Simulation summary

Calculations on an O atom (in HO2; bonded to H and O, and to Zn of the surface; donating an H bond to O) of the adsorbed product of the step OH* + H2O2 → OOH* + H2O on hydroxylated w-ZnO(0001) with a bridging OH coverage of 5.6 nm⁻² (coverage 0.92 per nm²) with r²SCAN ΔSCF on r²SCAN+rVV10 geometries (remark: the slab has an unscreened polarization field; the product may have lower forms; less sure, as electrons probably drifted into a level that the hole pulls down) yield a final-state (screening) part of the O 1s shift (relative to the substrate's own line) of 0.79 eV.